## K₂AmTe₃O₁₂ [#166]
DFT-r2SCAN results
largest on-site spin moment (sphere-integrated): 4.55 Bohr magnetons